Task: estimate the r2SCAN+rVV10 with HSE06 band edges result for a film of R3̄m SrCN₂(011̄2) on R3̄ CaSnO₃(101̄4).
Answer: ΔEv (SrCN₂ relative to CaSnO₃) 1.60 eV and ΔEc (SrCN₂ relative to CaSnO₃) 1.20 eV